amorphous InGaZnO4 (cooled at 3 K/ps), O atom (bonded to 3 In; 2.63 Å from the defect) at an O vacancy holding two H (charge +2; as one H on metal and a hydroxyl; the missing O was bonded to 2 In and 1 Ga; nearest metals Ga at 1.9 Å, In at 2.0 Å, In at 2.3 Å, Ga at 3.3 Å and Zn at 3.6 Å) | LAK on r²SCAN geometries (remark: such values missed their lab check; a learned potential made the glass) | ¹⁷O quadrupolar coupling constant C_Q: 4.08 MHz